Simulation summary

With TPSS, we obtain for NbMo₂ (Cmcm, No. 63) (at 2 GPa) a density of states within about 0.2 eV of the Fermi level of 0.511 states/eV per atom.
Calculations on Ti₂NbMoN₂ (Imm2, No. 44) (on the lattice of Ti2VMoN2) with HSE06 yield a density of states within about 0.2 eV of the Fermi level of 0.320 states/eV per atom.
Calculations on Y₄Bi₃Sb (Cmmm, No. 65) with OFR2 yield a density of states within about 0.2 eV of the Fermi level of 0.126 states/eV per atom.
With LDA, we obtain for Ru₂GeAl (P4/mmm, No. 123) (on the lattice of Ru2GeSn) a density of states within about 0.2 eV of the Fermi level of 0.629 states/eV per atom and a mean Fermi velocity of 4.138 10⁵ m/s.
With WC, we obtain for LiMgPdSn-type MnCoNiAl a density of states within about 0.2 eV of the Fermi level of 0.601 states/eV per atom, a mean Fermi velocity of 3.539 10⁵ m/s, a spin polarisation near the Fermi level of -17.22 % and a largest spin moment on one atom of 2.993 μB.
Calculations on CsCl-type VRu (+3% biaxial strain in the (110) plane, other dimensions held) with rev-vdW-DF2 yield a density of states within about 0.2 eV of the Fermi level of 1.907 states/eV per atom, a mean Fermi velocity of 2.627 10⁵ m/s, an energy relative to the unstrained cell of 40.02 meV/atom and a mean in-plane stress, positive in tension of 14.94 GPa.
Calculations on NiCu₃Ag₂ (P3̄m1, No. 164) (+1% uniaxial strain along [0001]) with LDA yield a density of states within about 0.2 eV of the Fermi level of 0.472 states/eV per atom.
Calculations on Nb₇Pt (I4/mmm, No. 139) (on the lattice of V7Pt) with LDA yield a density of states within about 0.2 eV of the Fermi level of 0.664 states/eV per atom.
Calculations on TiV₃ (Cmcm, No. 63) with PBEsol yield a density of states within about 0.2 eV of the Fermi level of 1.693 states/eV per atom.
Calculations on SrCuO₂ (Cmcm, No. 63) (at 5 GPa) with optB88-vdW yield a density of states within about 0.2 eV of the Fermi level of 0.175 states/eV per atom.
With PBEsol, we obtain for RhNiCuGa (F-43m) a density of states within about 0.2 eV of the Fermi level of 0.355 states/eV per atom, a mean Fermi velocity of 4.957 10⁵ m/s, a shear modulus (Hill average) of 68.58 GPa, a Young's modulus (Hill average) of 185.1 GPa, an elastic constant C11 of 248.7 GPa and an elastic constant C12 of 183.7 GPa.
Calculations on Hf2TiTe6 (C2/m) with HSE06 yield a density of states within about 0.2 eV of the Fermi level of 0.176 states/eV per atom.
With BEEF-vdW, we obtain for Ca₃CuSn₂ (P4/mmm, No. 123) a density of states within about 0.2 eV of the Fermi level of 0.484 states/eV per atom.
Calculations on Ti₂TaLi (P4/mmm, No. 123) with optB88-vdW yield a density of states within about 0.2 eV of the Fermi level of 1.248 states/eV per atom and a mean Fermi velocity of 2.419 10⁵ m/s.
Calculations on Hf2MoRu (P4/mmm) with HISS yield a density of states within about 0.2 eV of the Fermi level of 0.689 states/eV per atom and a mean Fermi velocity of 5.762 10⁵ m/s.
Calculations on platinum monoboride (P6₃/mmc, No. 194) with PBEsol yield a density of states within about 0.2 eV of the Fermi level of 0.502 states/eV per atom and a mean Fermi velocity of 5.310 10⁵ m/s.
Calculations on In3Ge (I4/mmm) with optB88-vdW (remark: doubtful) yield a density of states within about 0.2 eV of the Fermi level of 0.487 states/eV per atom.
Calculations on Ba₂MoCuN (P4/mmm, No. 123) with HSEsol yield a density of states within about 0.2 eV of the Fermi level of 0.319 states/eV per atom and a spin polarisation near the Fermi level of 8.82 %.
Calculations on MoFe₃Si₂ (P4/mmm, No. 123) (-0.8% uniaxial strain along [001]) with LDA (VWN) yield a density of states within about 0.2 eV of the Fermi level of 0.554 states/eV per atom.
With r2SCAN, we obtain for LaCo₂SnSi (I4mm, No. 107) a density of states within about 0.2 eV of the Fermi level of 0.615 states/eV per atom.
Calculations on Ca₆Mg₂C (Fm3̄m, No. 225) with SOGGA (remark: doubtful) yield a density of states within about 0.2 eV of the Fermi level of 0.963 states/eV per atom.
Calculations on Pd₂In₃ (P3̄m1, No. 164) (-1.2% uniaxial strain along [0001]) with PBEsol yield a density of states within about 0.2 eV of the Fermi level of 0.299 states/eV per atom, an energy relative to the unstrained cell of 1.264 meV/atom and a uniaxial stress, positive in tension of -1.484 GPa.
Calculations on tungsten aluminum boride MAB phase with r2SCAN yield a density of states within about 0.2 eV of the Fermi level of 0.201 states/eV per atom, a Drude plasma energy (mean over directions) of 3.495 eV and a resistivity times mean free path, ρλ (mean over directions) of 23.05 10⁻¹⁶ Ω m².
Calculations on Hf₂ZrN (Cmmm, No. 65) (+2.4% uniaxial strain along [010], other dimensions held) with optB88-vdW yield a density of states within about 0.2 eV of the Fermi level of 0.490 states/eV per atom and a mean Fermi velocity of 3.629 10⁵ m/s.
With r2SCAN, we obtain for MnPd₂Pb (Fm3̄m, No. 225) (+2.4% biaxial strain in the (001) plane, other dimensions held) a density of states within about 0.2 eV of the Fermi level of 0.453 states/eV per atom, a mean Fermi velocity of 7.058 10⁵ m/s, a spin polarisation near the Fermi level of 0.30 %, a largest spin moment on one atom of 4.459 μB, an energy relative to the unstrained cell of 12.55 meV/atom and a mean in-plane stress, positive in tension of 4.579 GPa.
Calculations on SnGe (P6̄m2, No. 187) (-0.75% uniaxial strain along [0001]) with LDA yield a density of states within about 0.2 eV of the Fermi level of 0.035 states/eV per atom, an energy relative to the unstrained cell of 0.607 meV/atom and a uniaxial stress, positive in tension of -0.952 GPa.
With v2-sregTM, we obtain for CuBiOTe (P4/nmm, No. 129) (-0.75% uniaxial strain along [100]) a density of states within about 0.2 eV of the Fermi level of 0.076 states/eV per atom.
Calculations on In₆Al₂O (Fm3̄m, No. 225) with vdW-DF-cx yield a density of states within about 0.2 eV of the Fermi level of 0.467 states/eV per atom.
Calculations on Y2SnN (R-3m) with r²SCAN+D3(BJ) yield a density of states within about 0.2 eV of the Fermi level of 0.261 states/eV per atom and a mean Fermi velocity of 6.131 10⁵ m/s.
Calculations on VPd₇ (I4/mmm, No. 139) (-1% uniaxial strain along [110]) with HISS yield a density of states within about 0.2 eV of the Fermi level of 0.385 states/eV per atom, an energy relative to the unstrained cell of 1.003 meV/atom and a uniaxial stress, positive in tension of -2.295 GPa.
With PBEsol, we obtain for ScPt₂Sn (P6₃/mmc, No. 194) a density of states within about 0.2 eV of the Fermi level of 0.437 states/eV per atom, a shear modulus (Hill average) of 48.62 GPa, a Young's modulus (Hill average) of 132.5 GPa, an elastic constant C11 of 253.2 GPa, an elastic constant C12 of 149.1 GPa and an elastic constant C13 of 107.4 GPa.
Calculations on Hf₂V₃Co (R3̄m, No. 166) (+1% uniaxial strain along [11-20]) with HSE06 yield a density of states within about 0.2 eV of the Fermi level of 0.294 states/eV per atom, an energy relative to the unstrained cell of 0.758 meV/atom and a uniaxial stress, positive in tension of 1.664 GPa.